amorphous InGaZnO4 with a low mass density of 4.75 g cm⁻³, Ga atom (bonded to 4 O; 3.61 Å from the defect) at an O vacancy (charge 0; the missing O was bonded to 1 In and 2 Zn; nearest metals In at 2.0 Å, Zn at 2.2 Å, Zn at 2.6 Å, Ga at 3.1 Å and Ga at 3.3 Å) / HSE06 on r²SCAN geometries (remark: such values missed their lab check; a learned potential made the glass; includes a lasting rearrangement of the glass) / ⁷¹Ga quadrupolar coupling constant C_Q: 20.0 MHz